First-principles data

Formula	Case	Method	Remark	Quadrupole coupling C_Q of ¹⁷O [MHz]
amorphous InGaZnO4 of low density (4.75 g/cm³)	O atom (bonded to 1 In, 1 Ga and 1 Zn at 1.82 to 2.13 Å) (the higher in coupling of 2 such), defect-free, quenched sample 2	r2SCAN with semicore states	such values missed their lab check; a learned potential made the glass	5.40